Calculated properties

We ran GGA-PBE on NaTaSeS [P-6m2] and found that its average electron effective mass is 0.47 m0. We ran GGA-PBEsol on Cd3S2Se [P-3m1] ((10-10) plane strained biaxially by +0.5%) and found that its unit cell dimension c is 9.562 Å, its D_calc is 6.415 g/cm^3, its ⟨d_NN⟩ is 2.726 Å, its shortest Se–X distance (X in the first shell) is 2.793 Å, its longest Se bond length in the first coordination shell is 2.801 Å and its ε_zz (z normal to the (10-10) plane) is -0.487 %. When BiPb2NbO6 [Pmm2] is calculated with DFT-LDA, the average electron effective mass is 0.54 m0. When RuPtCo4Si6 [I-42m] is calculated with DFT-LDA, the D_calc is 7.505 g/cm^3, the ⟨d_NN⟩ is 2.298 Å, the cell length a is 5.279 Å, the unit cell dimension c is 11.12 Å and the mean distance between the cobalt site and the 8 closest atoms is 2.328 Å. We ran MACE-MPA-0 (machine-learned potential) on Pt2Co21B6 [Fm-3m] (remark: without LO-TO splitting) and found that its top zone-centre optical mode is 557 cm-1. We ran GGA-PBE on TaTi3Si4 [Pmmm] and found that its DOS within ~0.2 eV of E_F is 0.569 states/eV per atom. When CsPbF2I [Pmmm] is calculated with RPBE, the average electron effective mass is 0.55 m0. When HgS [P6_3mc] ((10-10) plane strained biaxially by -1.5%) is calculated with DFT-LDA, the calculated bandgap is 0.00 eV. As measured, unstrained HgS (hexagonal, P3121) has a band gap of 2.0 eV (300 K). We ran GGA-PBEsol on stannite-type Cu2ZnSnSe4 and found that its cell length a is 5.665 Å, its unit cell dimension c is 11.33 Å, its D_calc is 5.727 g/cm^3, its ⟨d_NN⟩ is 2.422 Å, its shortest Zn–X distance (X in the first shell) is 2.459 Å and its longest Zn bond length in the first coordination shell is 2.459 Å. Measurements on it find a = 5.681, c = 11.34 Å (stannite, 300 K) and a density of 5.67 g/cm³ (stannite, 298 K). When CuZnO2 [P-4m2] is calculated with PBE+D3(BJ), the DOS within ~0.2 eV of E_F is 0.598 states/eV per atom. When a nanosheet of BiSBr (under an in-plane biaxial strain of -1.5%) is calculated with GGA-PBEsol, the CBM depth below vacuum is 4.87 eV. When tetragonal SrZrO3 [I4/mcm] (uniaxial ε_[001] = +1.6%, ε_⊥ = 0) is calculated with BLYP, the average electron effective mass is 0.71 m0. We ran SevenNet-l3i5 (machine-learned potential) on PtFe [R-3m] (shear strain of +1.5% between the [0001] and [1-100] directions) and found that its strain-induced change in total energy is 0.628 meV atom⁻¹ and its shear stress component is 0.920 GPa. When BiVSe4 [P-6m2] is calculated with PBE+D3(BJ), the V/N is 23.0 Å³/atom. When Cd3HgTe4 [P3m1] (+1% biaxial strain in the (0001) plane) is calculated with PET-OMAD-S+D3(BJ) (machine-learned potential), the strain-induced change in total energy is 1.498 meV atom⁻¹ and the average in-plane stress (σ_xx + σ_yy)/2 (tensile > 0) is 0.722 GPa. When InSbSTe2 [R3m] is calculated with DFT-LDA, the enthalpy of formation is -0.25 eV/atom.